First-principles data

Q: What does ωB97M-V//ωB97X-D3(BJ) give for gaseous W(O)H(OiPr) (name: hydrido(isopropoxo)oxotungsten) (remark: not checked against measurements)?
A: The adiabatic electron affinity is 1.07 eV.

Q: What does PBE0-D3(BJ)//ωB97X-D3(BJ) give for gaseous TaCl4 (name: tantalum tetrachloride) (remark: not checked against measurements; a ground state's spin is unsure)?
A: The adiabatic electron affinity is 1.79 eV and the vertical detachment energy of the anion is 2.29 eV.

Task: estimate the B2GP-PLYP-D3(BJ)//ωB97X-D3(BJ) result for gaseous Zr(MeCp)Me (name: methyl(methylcyclopentadienyl)zirconium) (remark: not checked against measurements; a ground state's spin is unsure).
Answer: adiabatic electron affinity 0.36 eV and vertical detachment energy of the anion 0.43 eV

Q: What does CCSD(T)//ωB97X-D3(BJ) give for gaseous ZnMe(OEt) (name: ethoxo(methyl)zinc) (remark: not checked against measurements; the ion is at best metastable)?
A: The adiabatic electron affinity is -0.15 eV and the vertical detachment energy of the anion is 0.75 eV.

Task: estimate the ωB97M-V//ωB97X-D3(BJ) result for gaseous InCl(Me-amd) (name: chloro(N,N'-dimethylacetamidinato)indium) (remark: not checked against measurements).
Answer: adiabatic electron affinity 2.24 eV

Q: What does r2SCAN-D4//ωB97X-D3(BJ) give for gaseous Nb(NtBu)H (name: (tert-butylimido)hydridoniobium) (remark: not checked against measurements; a ground state's spin is unsure)?
A: The adiabatic electron affinity is 0.78 eV and the vertical detachment energy of the anion is 1.15 eV.

Task: estimate the ωB97M-V//ωB97X-D3(BJ) result for gaseous SeOCl (name: chlorooxoselenium) (remark: a ground state's spin is unsure).
Answer: adiabatic electron affinity 2.12 eV

Task: estimate the ωB97M-V//ωB97X-D3(BJ) result for gaseous Fe(NO)2 (name: dinitrosyliron) (remark: not checked against measurements; spin-contaminated; a species has a lower electronic state than the one used; the ion may have a lower form).
Answer: adiabatic electron affinity 0.99 eV and vertical detachment energy of the anion 1.91 eV